crystal & case & functional & remark & net GPC (Ir, 300 °C) [atoms/nm²] \\
\hline
IrH(PF$_{3}$)$_{4}$/N$_{2}$O thermal ALD process for Ir on Ir(111) & doses: 10 Pa for 2 s then 100 Pa for 10 s, with 5 s purges & a mean-field microkinetic model on rev-vdW-DF2 (worse than guessing on published processes) & this model missed its lab check; self-limited growth; not yet steady & 1.9 \\